Relaxed structures from a DFT study of these cases:
- atomic B on the Mo(111) surface; 1.9 B atoms/nm²
- subsurface interstitial B under the Mo(111) surface; 1.9 B atoms/nm²
- inward diffusion of B at the Mo(111) surface; 1.9 B atoms/nm²
- outward diffusion of B at the Mo(111) surface; 1.9 B atoms/nm²
- the transition state for diffusion of B into the Mo(111) surface; 1.9 B atoms/nm²

They can include metastable forms, forms that only their symmetry keeps from distorting, and reference structures, such as a clean host or a free molecule. Many lattices were held, and may come from another functional. Learned potentials proposed many of the starting structures, and made any amorphous part.

A slab (1 B and 36 Mo atoms), relaxed in rev-vdW-DF2 with the first 9 atoms held:
37
Lattice="7.7127 0 0 -3.8564 6.6794 0 0 0 23.5" pbc="T T F"
Mo 2.571 0 5.5
Mo -1.286 2.227 5.5
Mo 2.571 4.453 5.5
Mo 5.142 0 6.409
Mo 1.286 2.227 6.409
Mo -2.571 4.453 6.409
Mo 0 0 7.318
Mo 3.856 2.227 7.318
Mo 0 4.453 7.318
Mo 2.571 0 8.071
Mo -1.285 2.226 8.06
Mo 2.571 4.453 8.071
Mo 1.288 2.226 9.063
Mo -2.572 4.455 9.063
Mo 1.284 6.677 9.063
Mo 3.856 2.226 9.958
Mo 0 4.453 9.958
Mo -3.856 6.678 9.958
Mo -1.285 2.226 10.845
Mo 2.571 0 10.903
Mo 2.571 4.453 10.903
Mo 1.307 2.226 11.802
Mo -2.581 4.47 11.802
Mo 1.275 6.661 11.801
Mo 3.837 2.227 12.729
Mo 0.009 4.47 12.729
Mo -3.846 6.662 12.729
Mo -1.285 2.225 13.441
Mo 2.571 0.001 13.735
Mo 2.571 4.453 13.735
Mo 5.155 0.023 14.482
Mo 1.259 2.227 14.483
Mo -2.557 4.43 14.484
Mo -0.06 0.105 15.22
Mo 3.978 2.226 15.222
Mo -0.06 4.348 15.223
B -1.291 2.246 15.551

A slab (1 B and 36 Mo atoms), relaxed in rev-vdW-DF2 with the first 9 atoms held:
37
Lattice="7.7127 0 0 -3.8564 6.6794 0 0 0 23.5" pbc="T T F"
Mo 2.571 0 5.5
Mo -1.286 2.227 5.5
Mo 2.571 4.453 5.5
Mo 5.142 0 6.409
Mo 1.286 2.227 6.409
Mo -2.571 4.453 6.409
Mo 0 0 7.318
Mo 3.856 2.227 7.318
Mo 0 4.453 7.318
Mo -1.284 2.228 8.077
Mo 2.572 4.451 8.076
Mo -1.288 6.679 8.077
Mo 5.142 0 9.068
Mo 1.277 2.222 9.053
Mo -2.563 4.458 9.053
Mo 3.856 2.226 9.934
Mo 0.011 4.462 9.97
Mo 3.842 6.674 9.97
Mo 6.427 2.215 10.898
Mo 2.56 4.472 10.871
Mo -1.276 6.674 10.899
Mo 1.259 2.204 11.777
Mo -2.538 4.464 11.777
Mo 5.14 0.004 11.867
Mo 3.796 2.33 12.561
Mo 0.024 4.414 12.748
Mo -3.834 6.64 12.748
Mo 6.433 2.121 13.678
Mo 2.588 4.424 13.692
Mo -1.196 6.621 13.678
B 4.623 0.899 13.848
Mo 1.343 2.168 14.418
Mo 5.163 4.375 14.418
Mo 1.571 6.184 15.038
Mo 3.793 2.335 15.208
Mo -0.06 4.197 15.255
Mo -3.604 6.603 15.253

A slab (1 B and 36 Mo atoms), relaxed in rev-vdW-DF2 with the first 9 atoms held:
37
Lattice="7.7127 0 0 -3.8564 6.6794 0 0 0 23.5" pbc="T T F"
Mo 2.571 0 5.5
Mo -1.286 2.227 5.5
Mo 2.571 4.453 5.5
Mo 5.142 0 6.409
Mo 1.286 2.227 6.409
Mo -2.571 4.453 6.409
Mo 0 0 7.318
Mo 3.856 2.227 7.318
Mo 0 4.453 7.318
Mo 2.558 0.023 8.043
Mo -1.281 2.233 8.09
Mo 2.563 4.452 8.09
Mo 5.19 0.031 9.069
Mo 1.3 2.201 9.081
Mo 5.091 4.427 9.069
Mo -0.13 4.678 9.818
Mo 3.884 2.172 10.026
Mo -3.823 6.628 10.026
B 0.703 3.234 10.924
Mo -1.217 2.16 10.958
Mo 2.594 4.361 10.958
Mo -1.251 6.619 10.971
Mo -2.511 4.358 11.898
Mo 1.337 6.58 11.898
Mo 1.484 1.882 12.171
Mo 3.996 2.107 12.835
Mo 0.09 4.297 12.811
Mo 3.89 6.499 12.835
Mo -1.163 2.071 13.836
Mo 2.644 4.27 13.835
Mo -1.187 6.508 13.893
Mo -2.478 4.307 14.543
Mo 1.365 6.526 14.543
Mo 1.387 2.051 14.684
Mo 4.014 2.078 15.297
Mo 0.079 4.316 15.284
Mo 3.906 6.469 15.297

A slab (1 B and 36 Mo atoms), relaxed in rev-vdW-DF2 with the first 9 atoms held:
37
Lattice="7.7127 0 0 -3.8564 6.6794 0 0 0 23.5" pbc="T T F"
Mo 2.571 0 5.5
Mo -1.286 2.227 5.5
Mo 2.571 4.453 5.5
Mo 5.142 0 6.409
Mo 1.286 2.227 6.409
Mo -2.571 4.453 6.409
Mo 0 0 7.318
Mo 3.856 2.227 7.318
Mo 0 4.453 7.318
Mo 2.571 4.453 8.044
Mo 2.571 0 8.085
Mo -1.285 2.226 8.085
Mo 5.139 0.005 9.057
Mo 1.283 2.221 9.057
Mo -2.565 4.453 9.057
Mo 0.006 0.011 9.973
Mo 3.863 2.215 9.973
Mo -0.012 4.453 9.973
Mo 2.571 4.453 10.755
Mo 2.571 0 10.913
Mo -1.285 2.227 10.913
Mo 5.127 0.027 11.806
Mo 1.27 2.2 11.806
Mo -2.541 4.453 11.805
Mo 3.795 2.332 12.79
Mo 0.123 4.453 12.79
B 2.574 4.453 12.835
Mo 3.795 6.574 12.79
Mo 2.571 -0.001 13.665
Mo -1.285 2.227 13.665
Mo 5.085 0.1 14.438
Mo 1.229 2.127 14.438
Mo -2.458 4.453 14.438
Mo 2.57 4.453 14.906
Mo 0.007 0.012 15.287
Mo 3.863 2.214 15.287
Mo -0.015 4.453 15.286

A slab (1 B and 36 Mo atoms), relaxed in rev-vdW-DF2 with the first 9 atoms held:
37
Lattice="7.7127 0 0 -3.8564 6.6794 0 0 0 23.5" pbc="T T F"
Mo 2.571 0 5.5
Mo -1.286 2.227 5.5
Mo 2.571 4.453 5.5
Mo 5.142 0 6.409
Mo 1.286 2.227 6.409
Mo -2.571 4.453 6.409
Mo 0 0 7.318
Mo 3.856 2.227 7.318
Mo 0 4.453 7.318
Mo 2.575 4.459 8.037
Mo 2.568 0.005 8.083
Mo -1.28 2.226 8.083
Mo 1.273 2.204 9.028
Mo 5.155 0 9.065
Mo -2.577 4.465 9.066
Mo 0.021 0.037 10.027
Mo 3.913 2.199 9.969
Mo -0.052 4.488 9.968
Mo 2.446 4.237 10.693
Mo 2.601 0.065 10.937
Mo -1.244 2.285 10.937
Mo 5.216 0.074 11.88
Mo 1.333 2.31 11.874
Mo -2.544 4.555 11.881
B 3.244 5.619 11.879
Mo 3.917 2.334 12.774
Mo 0.063 4.56 12.773
Mo 0.209 0.363 13.037
Mo 2.644 4.579 13.731
Mo 2.717 0.127 13.807
Mo -1.249 2.417 13.806
Mo 5.246 0.152 14.532
Mo -2.492 4.619 14.532
Mo 1.392 2.412 14.607
Mo 3.933 2.374 15.25
Mo 0.089 4.593 15.25
Mo 0.06 0.107 15.407
